formula	symmetry	method	result
Ba2SnTeSe5	Cmc21	r2SCAN+rVV10	electric field gradient V_zz at Sn -7.25 ×10²¹ V/m²; EFG asymmetry (Sn) 0.91; electric field gradient V_zz at Te -65.5 ×10²¹ V/m²; EFG asymmetry (Te) 0.09
rhombohedral Sc7CCl12	R3	r²SCAN	average Bader volume per Sc atom 10.8 Å³; average Bader volume per C atom 18.9 Å³; average Bader volume per Cl atom 28.0 Å³
Mg6NiAg5	Immm	r²SCAN	interband contribution to ε_2 at 0.5 eV 49; interband contribution to ε_2 at 0.75 eV 27; interband contribution to ε_2 at 1 eV 13; interband contribution to ε_2 at 1.25 eV 11; interband contribution to ε_2 at 1.5 eV 14; interband contribution to ε_2 at 2 eV 17
orthorhombic MnFe3O5	Cmcm	r2SCAN+U	pressure coefficient of the band gap dE_g/dP -8.1 meV/GPa; calculated hydrostatic deformation potential of the gap (dE_g/dlnV) 1.48 eV; calculated volume deformation potential of the minimum direct band gap 1.47 eV; d ln μ/d ln V of the magnetic moment μ 0.10; modulus of hydrostatic compression 182 GPa
monoclinic NiGa2Cl8	C2/c	r2SCAN+U+rVV10 shifted to the HSE06 gap	direct optical absorption onset E_onset at 1 μm⁻¹ 4.48 eV; calculated absorption onset relative to the band gap 0.09 eV; direct optical absorption onset E_onset at 10 μm⁻¹ 4.65 eV; absorption coefficient at 589 nm from direct transitions 0.00 per μm; limiting efficiency of a 0.5-micrometre-thick solar cell based on the direct absorption spectrum 0.0 %
UCo3B2	P6/mmm	r²SCAN	d_NN(Co–B) 2.07 Å; d_NN(U–B) 2.86 Å
triclinic YbRh(CO3)2	P-1	r²SCAN	net spin moment 0.10 μB per atom
tetragonal Nb4ZnGe	P4/mcc	r²SCAN	average Bader volume per Nb atom 17.0 Å³; average Bader volume per Zn atom 15.7 Å³; average Bader volume per Ge atom 17.6 Å³
monoclinic Eu3Ga2P4	C2/c	r²SCAN	d ln μ/d ln V of the magnetic moment μ 0.00; modulus of hydrostatic compression 55.7 GPa
triclinic Cu2RhTeO6	P-1	r²SCAN	rigidity modulus 40.7 GPa; tensile modulus 109 GPa; transverse contraction ratio 0.34; mass density 6.13 g/cc; modulus of hydrostatic compression 109 GPa; universal anisotropy factor A_U 1.2
monoclinic Ba2Mg6Al	C2/m	r²SCAN	CIELAB lightness L* 84; a* value 1; CIELAB b* 1; CIELAB chroma C* 1
Ba2AlUS6	Fm-3m	r²SCAN	calculated min. direct gap 1.19 eV; calculated E_g^SOC 0.91 eV
monoclinic P2Se	Pm	r2SCAN+rVV10	m* of holes at 7° from the normal to (001) 0.45 m0; hole eff. mass (7° from a) 1.8 m0; effective mass of holes in the b direction 2.0 m0
tetragonal Nb2Ru5SnB2	P4/mbm	r²SCAN	ρλ along the worst axis 80.1 ×10⁻¹⁶ Ω m²
Mg5AgGa6	Immm	r²SCAN	per-atom electron population of the occupied Ag(4d) states 9.8; centre of gravity of the occupied Ag 4d states with respect to the Fermi energy -5.44 eV; per-atom electron population of the occupied Ga(4s) states 1.4; centre of gravity of the occupied Ga 4s states with respect to the Fermi energy -6.04 eV; per-atom electron population of the occupied Ga(4p) states 2.7; centre of gravity of the occupied Ga 4p states with respect to the Fermi energy -3.25 eV
Sc3FePd12	P4/mmm	r²SCAN	average Bader volume per Sc atom 9.8 Å³; average Bader volume per Fe atom 11.0 Å³; average Bader volume per Pd atom 17.1 Å³
cubic CoPd7	Fm-3m	r²SCAN	d ln μ/d ln V of the magnetic moment μ 0.37; modulus of hydrostatic compression 181 GPa
tetragonal FePd4Cu5	P4/mmm	r2SCAN+SOC	spin part of the magnetisation 0.30 T
Pb2MnSbO8	C2/m	r²SCAN	mean Bader effective charge Q_B of Pb 2.21 e; mean Bader effective charge Q_B of Mn 1.88 e; mean Bader effective charge Q_B of Sb 3.06 e; mean Bader effective charge Q_B of O -1.17 e
Ag6ClF7	R3	HSE06	calculated E_gap 0.25 eV
rhombohedral Ba2Pd6SiAs	R-3m	r²SCAN	mean imaginary part of the interband dielectric function from 800 to 2500 nm 22
rhombohedral Au6In2Si	R-3m	r²SCAN	ω_p 5.60 eV; Fermi velocity v_F (rms) 8.64 ×10⁵ m/s; figure of merit ρ_0λ 14.5 ×10⁻¹⁶ Ω m²; minimum unscreened plasma frequency 5.40 eV; Drude plasma energy (maximum over directions) 5.70 eV; ρλ product along the best axis 14.2 ×10⁻¹⁶ Ω m²
tetragonal MgInGaSe4	I-4	r2SCAN+rVV10	per-atom electron population of the occupied In(5s) states 1.0; barycentre of the filled part of the In 5s band referenced to the valence band edge E_v -5.68 eV; per-atom electron population of the occupied In(5p) states 1.6; per-atom electron population of the occupied Ga(4s) states 1.0; barycentre of the filled part of the Ga 4s band referenced to the valence band edge E_v -6.87 eV; per-atom electron population of the occupied Ga(4p) states 1.8
hexagonal SrNi3Au2	P6/mmm	r²SCAN	interband contribution to ε_2 at 3 eV 10; interband contribution to ε_2 at 5 eV 3.9
Tl2AgI3	R-3	r2SCAN+rVV10	pressure coefficient of the band gap dE_g/dP -49.6 meV/GPa; calculated hydrostatic deformation potential of the gap (dE_g/dlnV) 1.10 eV; calculated volume deformation potential of the minimum direct band gap 0.42 eV; modulus of hydrostatic compression 22.2 GPa
orthorhombic La2PdSn6	Amm2	r²SCAN	ratio of absorption cross-section to particle volume for a small sphere suspended in water at wavelengths of 400 to 700 nm 15 μm²/μm³; ratio of absorption cross-section to particle volume for a small sphere suspended in water at wavelengths of 700 to 1350 nm 4.2 μm²/μm³
orthopyroxene-type cobalt metasilicate	-	r2SCAN+U	mean Bader effective charge Q_B of Co 1.44 e; mean Bader effective charge Q_B of Si 3.32 e; mean Bader effective charge Q_B of O -1.59 e
Ti4PdAl	P4/mmm	r²SCAN	electric field gradient V_zz at Pd -9.58 ×10²¹ V/m²; EFG asymmetry (Pd) 0.00; abs(C_Q) for Pd 153 MHz; maximum palladium nuclear quadrupole resonance (NQR) frequency 45.9 MHz; electric field gradient V_zz at Al -0.71 ×10²¹ V/m²; EFG asymmetry (Al) 0.00
monoclinic Li2CoSnS4	Pc	r²SCAN	net spin moment 0.00 μB per atom
orthorhombic K2Cu2Te5	Cmcm	HSE06	calculated E_gap 0.37 eV
CsMn(SCN)3	P21/c	r²SCAN	mean Bader effective charge Q_B of Cs 0.88 e; mean Bader effective charge Q_B of Mn 1.48 e; mean Bader effective charge Q_B of C 0.55 e; mean Bader effective charge Q_B of N -1.46 e; mean Bader effective charge Q_B of S 0.12 e
Sc3InC2	P63/mmc	r²SCAN	ρλ along the worst axis 267 ×10⁻¹⁶ Ω m²